- InI (indium monoiodide) (space group No. 63), (001) surface plane, 7.0 Å film: DFT-PBEsol mean NN distance 3.206 Å, geometric slab thickness excluding atomic radii 4.558 Å, smallest interatomic separation 3.074 Å
- VS2 (space group P-3m1), sheet, 2 layers: PBE+D3(BJ) mean NN distance 2.332 Å, thickness between the outermost atoms 8.604 Å, average spacing between adjacent layers 5.643 Å
- LiCo$_{2}$GaO$_{4}$ (010) surface (space group No. 12), 4.2 Å film: DFT-PBEsol mean NN distance 1.815 Å, geometric slab thickness excluding atomic radii 2.957 Å, smallest interatomic separation 1.644 Å
- ordered Ge$_{0.5}$Si$_{0.5}$O$_{2}$ (110) surface (space group No. 20), 10.2 Å film: DFT-PBE mean NN distance 1.667 Å, geometric slab thickness excluding atomic radii 6.912 Å, smallest interatomic separation 1.631 Å
- Sr$_{2}$ZrTiO$_{6}$ (100) surface (space group No. 87), 5.6 Å film: DFT-PBEsol mean NN distance 2.003 Å, geometric slab thickness excluding atomic radii 4.775 Å, smallest interatomic separation 1.764 Å
- CSi$_{3}$ (11$\bar{2}$0) surface (space group No. 160), 6.7 Å film: DFT-PBEsol mean NN distance 1.986 Å, geometric slab thickness excluding atomic radii 6.454 Å, smallest interatomic separation 1.830 Å
- ScLuO3, (001) film, about 12 Å thick (on the ordered crystal's own axes), with Se for the outermost O: DFT-PBE mean NN distance 2.173 Å, thickness between the outermost atoms 12.23 Å, d$_{NN}$ between a substituted site and the rest of the film 2.581 Å
- orthorhombic perovskite lanthanum gallium oxide (100) surface, 5.5 Å film: DFT-PBEsol mean NN distance 2.001 Å, geometric slab thickness excluding atomic radii 4.641 Å, smallest interatomic separation 1.871 Å
- TiVO$_{4}$ (100) surface (space group No. 119), 7.5 Å film: DFT-PBEsol mean NN distance 1.823 Å, geometric slab thickness excluding atomic radii 6.140 Å, smallest interatomic separation 1.724 Å
- RbFe$_{2}$As$_{2}$ (101) surface (space group No. 139), 3.6 Å film: DFT-PBEsol mean NN distance 2.538 Å, geometric slab thickness excluding atomic radii 2.689 Å, smallest interatomic separation 2.304 Å
- WNbSi$_{4}$, (001)-oriented film, about 12 Å thick, with As for the outermost Si: DFT-PBEsol mean NN distance 2.613 Å, thickness between the outermost atoms 10.81 Å, d$_{NN}$ between a substituted site and the rest of the film 2.631 Å
- galena (lead sulphide), (001) surface plane, 15.0 Å film: DFT-PBE mean NN distance 2.854 Å, geometric slab thickness excluding atomic radii 11.79 Å, smallest interatomic separation 2.810 Å
- HfSSe (space group No. 156), nanosheet, 3 layers: PBE+D3(BJ) mean NN distance 2.580 Å, thickness between the outermost atoms 14.88 Å, average spacing between adjacent layers 5.883 Å
- TaGa3, (100) film, about 10 Å thick, with Pd for the outermost Ga: DFT-PBEsol mean NN distance 2.631 Å, thickness between the outermost atoms 7.551 Å, d$_{NN}$ between a substituted site and the rest of the film 2.593 Å
- Li$_{3}$LaCSe (11$\bar{2}$0) surface (space group No. 156), 6.1 Å film: DFT-PBE mean NN distance 2.241 Å, geometric slab thickness excluding atomic radii 5.878 Å, smallest interatomic separation 2.051 Å
- ordered Mg$_{0.5}$Zn$_{0.5}$F$_{2}$ (100) surface (space group No. 65), 6.5 Å film: DFT (LDA) mean NN distance 1.922 Å, geometric slab thickness excluding atomic radii 6.019 Å, smallest interatomic separation 1.869 Å
- CoCuSi4 (space group R-3m), (11-20) surface, 5.8 Å film: DFT-PBE mean NN distance 2.341 Å, geometric slab thickness excluding atomic radii 4.072 Å, smallest interatomic separation 2.275 Å
- LuAlO$_{3}$ (lutetium orthoaluminate) (space group No. 161), (11$\bar{2}$0) surface plane, 5.2 Å film: DFT-PBE mean NN distance 1.923 Å, geometric slab thickness excluding atomic radii 4.399 Å, smallest interatomic separation 1.816 Å
- AlNbAs2Br2 (space group Pm), sheet, 2 layers: PBE+D3(BJ) mean NN distance 2.526 Å, thickness between the outermost atoms 9.632 Å, average spacing between adjacent layers 6.256 Å
- Ga2InAsSb2 (space group P3m1), (11-20) surface, 6.5 Å film: DFT-PBEsol mean NN distance 2.593 Å, geometric slab thickness excluding atomic radii 5.223 Å, smallest interatomic separation 2.462 Å
- Pd$_{2}$Ni$_{3}$, (100)-oriented film, about 7 Å thick ({211} on the underlying cubic axes), with In for the outermost Pd: DFT-PBEsol mean NN distance 2.515 Å, thickness between the outermost atoms 6.881 Å, d$_{NN}$ between a substituted site and the rest of the film 2.668 Å
- AuCuSn$_{2}$ (10$\bar{1}$0) surface (space group No. 164), 11.0 Å film: DFT-PBEsol mean NN distance 2.642 Å, geometric slab thickness excluding atomic radii 9.403 Å, smallest interatomic separation 2.612 Å
- ordered Zr$_{0.5}$Ti$_{0.5}$Si (010) surface (space group No. 11), 5.5 Å film: DFT (LDA) mean NN distance 2.469 Å, geometric slab thickness excluding atomic radii 3.861 Å, smallest interatomic separation 2.357 Å
- Pd2Zn (space group Pnma), (010) surface, 4.2 Å film: DFT-PBE mean NN distance 2.598 Å, geometric slab thickness excluding atomic radii 2.347 Å, smallest interatomic separation 2.545 Å